At the r2SCAN+rVV10 level, In3As2P (Cmc21) shows an atomic volume of 27.2 Å³/atom.

At the r2SCAN level, tetragonal Fe8Co3Cu (#123) shows a total magnetic moment per atom of 2.25 μB/atom.

At the r2SCANh level, orthorhombic Cs2LiTaO4 (#70) shows a formation energy of -2.42 eV atom⁻¹.

According to r2SCAN+rVV10, monoclinic AsPo2 (#14) has a formation energy of 0.10 eV atom⁻¹.

At the r2SCAN level, monoclinic CsFeAl2F9 (#15) (temperature: 300) (remark: without scattering by spins) shows a max. principal κ_L (300 K, BTE, r2SCAN) of 2.93 W/m-K, a mean κ_lat at room temperature with no phonon–isotope scattering (r2SCAN phonon BTE) of 2.45 W/m-K, a lattice thermal conductivity along the a axis at room temperature from the Boltzmann transport equation with r2SCAN of 1.98 W/m-K, a lattice thermal conductivity along the b axis at room temperature (BTE, r2SCAN) of 2.46 W/m-K and a κ_ph ∥ c (300 K, BTE, r2SCAN) of 2.93 W/m-K.

At the r2SCAN level, tetragonal ordered ZnSe0.5S0.5 (#115) (temperature: 300) shows a max. principal κ_L (300 K, BTE, r2SCAN) of 19.03 W/m-K, a mean κ_lat at room temperature with no phonon–isotope scattering (r2SCAN phonon BTE) of 19.30 W/m-K, a four-phonon scattering fraction for heat-carrying modes at room temperature from the Boltzmann transport equation with r2SCAN of 13.7 %, a phonon MFP at 50% of cumulative κ_L at room temperature from the Boltzmann transport equation with r2SCAN of 270.4 nm, a lattice thermal conductivity along the a axis at room temperature from the Boltzmann transport equation with r2SCAN of 19.03 W/m-K and a lattice thermal conductivity along the b axis at room temperature (BTE, r2SCAN) of 19.03 W/m-K.

At the r2SCAN level, orthorhombic VRuRh5Ir (#71) shows a total magnetic moment per atom of 0.10 μB/atom.

According to r2SCANh, CuAlSiAs2S (C2221) has an atomic volume of 20.1 Å³/atom.

At the PBEsol level, In4S5 (P-3m1) shows a K_0 of 30 GPa.

According to HSEsol, monoclinic BaScHfSbSe6 (#7) has a total magnetic moment per atom of 0.00 μB/atom.

At the PBEsol level, Os4Si3 (Pnma) shows a calculated band gap of 0.00 eV.

At the r2SCAN+rVV10 level, the hexagonal CaLaGa4(10-13) surface (#191) shows a surface formation energy of 1.18 J m-2.

According to PBEsol, the (001) surface of ReRuAl (P4mm) has a surface formation energy of 2.85 J m-2.

At the r2SCAN with the gap of HSE06, with independent particles level, orthorhombic CdZnTeBr2 (#44) shows a film k at 193 nm of 1.32 and a n_film(193 nm) of 2.32.

According to r2SCAN, orthorhombic CaPd3P (#41) has a crystallographic density D_x of 7.28 g/cm^3, an energy above the lowest-energy combination of other phases of -14 meV/atom, a crystal binding energy relative to isolated atoms of 4.41 eV atom⁻¹ and a total density of states (TDOS) at E_F of 0.29 per eV per atom.

At the r2SCAN level, trigonal BaCa2Sn3Te3O18 (#149) shows a formation energy of -1.97 eV atom⁻¹.